Calculated properties

A pair of carbon interstitials in Cu (Fm-3m) (supercell: 108 sites, separation: 2.83 Å, shared host neighbors: 2, Cu neighbors of each C: 6) was studied in r²SCAN, where its excess relaxation volume of the pair over the two separated defects combined equals 0.2 Å^3, its largest displacement among the host lattice atoms equals 0.19 Å, its net Bader charge of carbon equals -0.92 e and its shortest carbon-copper distance equals 1.87 Å.